Formula; System; Theory; Remark; Total EI cross section (8 eV) [Å²]; Total EI cross section (10 eV) [Å²]; Total EI cross section (12 eV) [Å²]; Total EI cross section (15 eV) [Å²]; Total EI cross section (20 eV) [Å²]; Total EI cross section (30 eV) [Å²]
gaseous CuCp(NH3); name: ammine(cyclopentadienyl)copper; binary-encounter-Bethe (BEB) theory on Hartree-Fock orbitals with an ωB97M-V threshold; "not checked against measurements; Hartree-Fock's electronic state may differ from DFT's"; 0.580; 1.58; 2.44; 4.06; 7.11; 12.0
gaseous In(PH3); name: (phosphine)indium; binary-encounter-Bethe (BEB) theory on Hartree-Fock orbitals with an ωB97M-V threshold; not checked against measurements; 1.52; 2.64; 3.68; 5.01; 7.08; 9.25